- Ni(001)/Al2O3(01−12) (corundum structure) interface: r²SCAN+rVV10 (remark: this method failed a lab check: a work of adhesion's change between two substrates) separation work 1.61 J/m2, adhesion energy Wad (capped at twice the metal's surface energy) 1.61 J/m2, wetting angle θ 117 degrees; vs observed: Ni on Al2O3: work of adhesion = 0.435 J/m² (polycrystal, sintered at 1000 C in H2)
- Pnnm RuP2(101) on I-42d CdSnAs2(100): r²SCAN+rVV10 ideal work of separation (W_sep) 1.59 J/m2, shortest interatomic distance across the interface 2.28 Å, interfacial dipole energy 0.260 eV